- Al2Ti, slab cut parallel to the (001) plane, ~12 Å thick, outermost Al replaced by Ga: DFT (PBE) workfunction 4.1 eV
- Pt2TiS2Se4 (space group #8): PET-MAD-S 1.6+D3(BJ) (machine-learned potential) Hill-averaged shear modulus G_H 22.23 GPa, Hill Young's modulus E_H 56.19 GPa, Poisson's ratio (Hill) 0.264
- CuSe2 (100) (space group #58), t_film = 9.9 Å: PET-OMat-S (machine-learned potential) surface energy σ 0.4 J/m²
- Sc2O3 (0001) (space group #167), t_film = 4.8 Å: DFT (PBE) conduction band minimum below the vacuum level 1.5 eV
- Ruddlesden–Popper CdCs2Cl4 (100) (space group #139), t_film = 13.4 Å: PW91 (remark: doubtful: it includes the strain energy of another functional's geometry) surface energy σ 0.1 J/m²
- PbNi4CaSi2 (space group #187), neutral vacant Pb site (VPb), supercell size: 32 atoms, reference: pure elements: DFT (PBEsol) energy of formation 1.9 eV
- cubic BN: DFT (PBE) bulk modulus 374 GPa [experiment: bulk modulus 369 GPa (cubic)]
- ZrHf2S6 (space group #148), nanosheet, N = 2 layers: optB86b-vdW conduction band minimum below the vacuum level 5.4 eV